Simulation summary

compound & space group & observed & functional & remark & theoretical band gap [eV] \\
\hline
SiGe & P3m1 & Si0.5Ge0.5 (alloy, amorphous): optical gap 1.45 eV (film, hydrogenated a-Si,Ge:H, about 50 at.% Ge, glow discharge, Tauc plot) & HSE06@PBE & doubtful: the k-points may have missed a band edge, or a crossing of bands & 0.89 \\